{"compound": "BaClF", "space_group": "P63/mmc", "method": "r²SCAN0", "calculated E_g [eV]": 7.75}
{"compound": "orthorhombic rubidium lead trichloride", "space_group": "Pnma", "method": "hybrid DFT (HSE06)", "calculated E_g [eV]": 4.52}
{"compound": "orthorhombic CsHoCdTe₃", "space_group": "Cmcm", "method": "hybrid DFT (HSE06)", "remark": "4f levels left out", "calculated E_g [eV]": 2.27}
{"compound": "monoclinic FeAl(PO₄)₂", "space_group": "C2", "method": "DFT (r2SCAN)", "calculated E_g [eV]": 2.82}
{"compound": "Ac2C2Te", "space_group": "C2/m", "method": "DFT (r2SCAN)", "calculated E_g [eV]": 0.00}
{"compound": "tetragonal MnSnF₄", "space_group": "I4₁md", "method": "DFT (r2SCAN)", "calculated E_g [eV]": 3.19}
{"compound": "rhombohedral Rb₂AgInBr₆", "space_group": "R-3", "method": "hybrid DFT (HSE06)", "calculated E_g [eV]": 2.32}
{"compound": "tetragonal LiBePS₄", "space_group": "P-42c", "method": "r²SCAN+rVV10", "calculated E_g [eV]": 2.95}
{"compound": "AgHgAsSe3", "space_group": "Cc", "method": "hybrid DFT (HSE06)", "calculated E_g [eV]": 1.52}
{"compound": "RhTeI", "space_group": "C2/m", "method": "hybrid DFT (HSE06)", "calculated E_g [eV]": 1.00}
{"compound": "tetragonal BiZnO₂I", "space_group": "P4mm", "method": "hybrid DFT (HSE06)", "calculated E_g [eV]": 2.81}
{"compound": "tetragonal KCuZnTe₂", "space_group": "I-4m2", "method": "DFT (r2SCAN)", "calculated E_g [eV]": 1.28}
{"compound": "CuCd2ScTe4", "space_group": "R3m", "method": "hybrid DFT (HSE06)", "calculated E_g [eV]": 0.97}
{"compound": "orthorhombic CsAg₂TaS₄", "space_group": "Ama2", "method": "hybrid DFT (HSE06)", "calculated E_g [eV]": 3.14}
{"compound": "tetragonal Nb₂Fe₂SnTe", "space_group": "I-42d", "method": "hybrid DFT (HSE06)", "calculated E_g [eV]": 1.34}
{"compound": "rhombohedral CdHfBr₆", "space_group": "R3", "method": "HSE06+D3", "calculated E_g [eV]": 4.02}